α-quartz SiO₂ (P3₂21), complex of F replacing O and a vacancy on the Si sublattice, charge -2, spin 1/2, about C1 symmetry, nucleus: O with 2 Si at 1.61 to 1.65 Å, 2.64 Å from the atom with the most spin
functional: r2SCAN on HSE06 geometries
remark: HSE06, which gave the structure, may spread the hole too far
e²qQ/h for ¹⁷O: -5.41 MHz
N↑ − N↓ in the atom's Voronoi cell: 0.016 electrons

SiBCN glass (H atomic fraction 8%, model stoichiometry Si₂₈B₂₄N₅₄C₈H₁₀), reaction B-C + NH3 → B-NH2 + H-C of one molecule with one B-C bond, at the bond site of the lowest-energy saddle point identified
functional: r2SCAN+rVV10
remark: barely checked against measurements; the glass is a bond-switching model; this glass's gap and easiest reactions may be those of defects; probably about 0.2 eV too low, to judge by coupled cluster on molecules
activation energy relative to the molecule's lowest-energy state next to the bond: 1.07 eV

amorphous InGaZnO4 with 6.9 OH per nm², full inhibitor layer of aniline (bound by aniline + OH* → C6H6N* + H2O), 1.16 nm² cell, 4.3 molecules per nm²
functional: optB88-vdW//r2SCAN+rVV10
remark: r2SCAN+rVV10 missed its lab check on layers' densities and losses; one patch of a glass that a learned potential made; sensitive to the site; the slab has a lower form
mean reaction energy per molecule: -0.17 eV
ΔE_rxn for re-adsorbing the most weakly bound molecule: 0.00 eV

a-In–Ga–Zn–O with cation ratio In:Ga:Zn = 2:1:1, O atom (bonded to 1 In, 1 Ga and 1 Zn; to 2 In, 1 Ga and 1 Zn without the defect; 2.46 Å from the defect) at an O vacancy holding one H (charge +1; as H on metal; the missing O was bonded to 1 In, 1 Ga and 1 Zn; nearest metals Ga at 1.7 Å, Zn at 2.1 Å, In at 2.1 Å, In at 3.6 Å and In at 3.8 Å)
functional: r2SCAN
remark: such values missed their lab check; a learned potential made the glass
oxygen-17 quadrupolar coupling C_Q: 4.29 MHz
EFG asymmetry parameter η: 0.44

the gas-phase dissociative electron attachment e⁻ + C2F3I → C2F3 + I⁻, parent molecule: trifluoroiodoethylene
functional: r2SCAN-D4//ωB97X-D3(BJ)
remark: not checked against measurements
thermochemical onset at 0 K: -0.23 eV

gas-phase electron-impact dissociative ionization PdO(OH) + e⁻ → OH⁺ + PdO + 2e⁻
functional: CCSD(T)//ωB97X-D3(BJ)
remark: not checked against measurements
thermochemical onset at 0 K: 15.79 eV

BN (F-43m), interstitial Co
functional: HSE06
distance between Co and its nearest neighbor B in the +2 charge state: 1.80 angstrom
distance between Co and its nearest neighbor B in the +1 charge state: 1.76 angstrom
distance between Co and its nearest neighbor N in the 0 charge state: 1.76 angstrom
distance between Co and its nearest neighbor N in the -1 charge state: 1.69 angstrom

reaction CO₂(g) + e⁻ → CO⁺(g) + O(g) + 2e⁻
functional: r2SCAN-D4//ωB97X-D3(BJ)
remark: not checked against measurements
thermochemical onset at 0 K: 19.68 eV

the gas-phase ion-pair formation e⁻ + HfF4(NHMe2) → HfF3(NHMe2)⁺ + F⁻ + e⁻
functional: ωB97M-V//ωB97X-D3(BJ)
remark: not checked against measurements
thermochemical onset at 0 K: 9.18 eV

V7Al45 (C2/m)
functional: RPBE//rev-vdW-DF2
enthalpy of formation at 298 K (harmonic approximation): -0.149 eV/atom

the reaction cyclo[C(C(C)(CH2))CCC(CH3)(O)CHCH]* → cyclo[C(C(C)(CH))CCC(CH3)(O)CHCH]* + H* on Ru(10-11)
functional: harmonic transition-state theory on optB88-vdW//rev-vdW-DF2
remark: the same calculation in rev-vdW-DF2 missed its lab check on barriers
base-10 logarithm of the forward reaction rate constant in s⁻¹ at 200 °C: 5.4
base-10 logarithm of the forward reaction rate constant in s⁻¹ at 300 °C: 6.8
base-10 logarithm of the forward reaction rate constant in s⁻¹ at 400 °C: 7.8
log10 of the site-normalized backward rate constant in s⁻¹ at unit coverages, 300 °C: 7.2

(0001)-oriented α-Al₂O₃ with a hydroxylated surface (15.3 bridging OH sites/nm²), band of the symmetric Si-H stretch of SiH3 bonded to O (one mode per cell) at the reacting site after the step O-H* + SiH3(NSi2H6) → O-SiH3* + disilazane, 1.4 nm² surface cell
functional: rev-vdW-DF2
remark: the product may have lower forms
bond length averaged over the stretching bonds: 1.497 angstrom

gaseous ZrI2, name: zirconium diiodide
functional: PBE0-D3(BJ)//ωB97X-D3(BJ)
remark: the singlet is spin-contaminated, so the true gap is probably about twice this
relative electronic energy of the singlet (triplet = 0): 0.17 eV

dissociation of adsorbed MoO₂I₂ into adsorbed MoO₂I and I on O-precovered Mo(110) (10.7 O atoms per nm²), supercell area of 1.12 nm²
functional: RPBE//rev-vdW-DF2
remark: the layer rearranges into a higher form than its reference, and a lower one may exist; the layer has a lower arrangement that the search missed; the barrier may be far too high, as the path may not begin at the reactant's lowest pose; no saddle was found on the path
height of the proposed path's energy maximum above the individually adsorbed products: 0.92 eV

SiCl adsorbed on Ru/Si-terminated CsCl-type RuSi(110), supercell area of 0.97 nm²
functional: r2SCAN+rVV10//rev-vdW-DF2
remark: not checked against measurements; at best metastable in rev-vdW-DF2
coverage-dependent average formation energy per adsorbate, θ = 8.2 nm⁻², relative to SiH₄, HCl and H₂ in the gas phase: -1.37 eV

surface V_Al on ZrAl(001) (CrB prototype, Al/Zr termination), ideal bulk termination
functional: PBEsol
remark: the same calculation in r2SCAN missed its lab check on pure metals' adatoms; this ideal face wouldn't be stable in equilibrium
barrier height for migration along the [100] direction: 0.87 eV
activation energy for diffusion along [100] (formation + migration), stoichiometric crystal at 300 °C: 1.53 eV

monoclinic HfO2 (P21/c), Zr on Hf's site next to a vacancy of O, charge 0, on the O site with 4 Hf at 2.14 to 2.25 Å, atom: Hf with 6 O at 2.05 to 2.21 Å, 2.1 Å from the defect
functional: r2SCAN
remark: the vacancy's electrons may be shared out unevenly
ground-state q_Bader(Hf): 2.38 e
change in Hf Bader charge relative to the perfect crystal: -0.27 e

aqueous-phase scission of the silicon–oxygen bond in Si(OH)₂F-OSiH₃ (a molecular model for SiO₂) by HCl, 1 M pre-complexed etchant, +3 explicit H2O, direct reaction, no adduct formed
functional: LC-ωPBE-D3(BJ)/SMD//B3LYP-D4
remark: this method missed its lab check
ΔG of the reactant complex vs. separated reactants (25 °C): 12.5 kJ mol⁻¹
transition-state free energy at 25 °C for silicon–chlorine bond formation, silicon–oxygen bond cleavage and 2 hydrogen transfers, referenced to infinitely separated reactants: 87.1 kJ mol⁻¹
free energy of the product complex with respect to the isolated reactants at 25 °C: 57.8 kJ mol⁻¹

gaseous Zn(NHMe)2, name: bis(methylamido)zinc
functional: binary-encounter-Bethe (BEB) theory on Hartree-Fock orbitals with an ωB97M-V threshold
remark: not checked against measurements
70 eV total electron ionisation (EI) cross-section: 13.7 Å²
100 eV total electron ionisation (EI) cross-section: 13.5 Å²
200 eV total electron ionisation (EI) cross-section: 11.1 Å²
500 eV total electron ionisation (EI) cross-section: 6.87 Å²
1000 eV total electron ionisation (EI) cross-section: 4.30 Å²

bare Cu(111), O atom (bonded to C and Hf, and to Cu of the surface; one of 2 alike) of intact adsorbed Hf(OMe)4, coverage 1.14 per nm²
functional: r2SCAN+rVV10
internuclear distance of the oxygen-carbon bond: 1.42 angstrom
internuclear distance of the oxygen-hafnium bond: 2.06 angstrom
r(O_ads–Cu_surf): 2.02 angstrom
height z (z = 0 at the top heavy atom of the adsorbate-free surface): 2.1 angstrom

surface-bound (CH₃)₃CN on the (110) facet of tungsten, supercell area of 1.78 nm²
functional: optB88-vdW//rev-vdW-DF2
remark: not checked against measurements
coverage-dependent average formation energy per adsorbate, θ = 3.9 nm⁻², relative to CH₄, NH₃ and H₂ in the gas phase: 1.07 eV

OH-covered 4H-SiC(0001) (one OH on each outermost Si), etch step (*C)3Si(OH) + HF(g) + H2O(g) → (*C)2SiF(OH) + *CH + H2O(g) (HF breaking the Si-C back bond, with H2O as the proton's relay), cell area 0.98 nm²
functional: HSE06-D3(BJ)//r2SCAN+rVV10
remark: r2SCAN+rVV10 missed its lab check on barriers; on the hexagonally stacked one of this polytype's two terraces
reaction barrier measured from the adsorbed initial state: 3.87 eV
transition state energy ETS referenced to the free reactants: 2.92 eV
reverse activation energy relative to the adsorbed products: 1.57 eV

AlN, Mo replacing Al, isotropic average, +1 charge state, 2 unpaired spins, electron-phonon scattering not included
functional: r2SCAN + T-matrix and Boltzmann transport
remark: this method missed its lab check on dopants that give free carriers; the defect's scattering is probably a little low; leaves out scattering by the defect's spin or reorientation
critical defect density nc for a 10% loss of lattice thermal conductivity (LTC) at 300 K: 2.7e+18 per cm³
critical defect density nc for a 50% loss of lattice thermal conductivity (LTC) at 300 K: 5.2e+19 per cm³

gaseous Nb(O)Me3, name: trimethyloxoniobium
functional: ωB97X-D3(BJ)
ZPVE: 2.910 eV

β-Ga2O3 (C2/m), C on O's site, on the O site with 3 Ga neighbours at a mean 1.87 Å, net spin 0 μB at charge 0 and 1 μB at charge -1
functional: HISS
remark: the host also self-traps holes; such values missed their lab check
photon energy of vertical emission on hole capture at charge -1, if radiative: 2.53 eV

a-Si₃N₄ with an areal density of 4.3 per nm² for NH₂ and 4.3 per nm² for NH, bis(ethylbenzene)molybdenum adsorbed on a full inhibitor layer of acetic acid (bound by AcOH + NH2* → C2H3O2* + NH3; 4.3 per nm²), surface cell area 1.16 nm²
functional: r2SCAN+rVV10
remark: not checked against measurements; crowded by its periodic images; one patch of a glass that a learned potential made; the slab has a lower form
energy change on adsorption of the intact molecule (negative if bound): -0.96 eV

a-In–Ga–Zn–O with cation ratio In:Ga:Zn = 10:1:1, O atom (bonded to 2 In and 1 Ga; 2.87 Å from the defect) at interstitial H (charge -1; as H on metal; nearest metals In at 1.8 Å, In at 2.0 Å, Ga at 3.2 Å, In at 3.3 Å and Zn at 3.5 Å)
functional: r2SCAN
remark: such values missed their lab check; a learned potential made the glass; usually not the lowest form at this charge
oxygen-17 quadrupolar coupling C_Q: 3.90 MHz
EFG asymmetry parameter η: 0.67

Ni₂Al₃ (P-3m1), Al-on-Ni antisite defect
functional: PBEsol + defect scattering theory
remark: not checked against measurements
orientationally averaged specific residual resistivity (dilute limit): 6.49 μΩ cm per at.%

*SiClCH₂CHCH₂ → *CH₂CHCH₂ + *SiCl on the Si-terminated (111) facet of CoSi₂
functional: RPBE//rev-vdW-DF2
remark: not checked against measurements
reaction energy with each species adsorbed separately: -0.16 eV

substrate-free Hf₀.₅Zr₀.₅O₂ film 6 cation layers thick, cut parallel to the (-111) plane of the monoclinic P21/c crystal, Hf and Zr in alternate planes, bare, doped with 2 N for O and 1 O vacancy per 44 Å² cell, dopants in the outermost cation layer
functional: PBEsol on r2SCAN+rVV10 geometries
remark: the same calculation in r2SCAN+rVV10 missed its lab check
segregation energy E_seg relative to the slab center (negative = favorable): -0.473 eV per N

SiBrI₃* → SiBrI₂* + I* on the Si-terminated C54-TiSi₂(111) surface
functional: RPBE//rev-vdW-DF2
remark: not checked against measurements
reaction energy with each species adsorbed separately: -1.02 eV

(2×1)-reconstructed Si(100) carrying one H on every dimer atom, etch step (*Si)2SiF2 + HF(g) + H2O(g) → (*Si)SiF3 + *SiH + H2O(g) (HF breaking the Si-Si back bond, with H2O as the proton's relay; once the site has reacted with 1 HF), 1.18 nm² supercell
functional: ωB97M-V//r2SCAN+rVV10 with a CCSD(T) cluster correction
remark: r2SCAN+rVV10 missed its lab check on barriers
reaction barrier with respect to the adsorbed reactant: 1.61 eV
apparent activation barrier relative to the separated reactants: 0.86 eV
reverse activation energy from the adsorbed products: 2.26 eV